Calculations on Ta2NbIr3Ga3 (#38) (ordering with Amm2 symmetry, 67% of pairs unlike) with OFR2 (remark: doubtful: it includes the strain energy of another functional's geometry) yield a relative energy vs. the Amm2 ordering with 0% heteroatomic pairs of 0.110 meV/atom.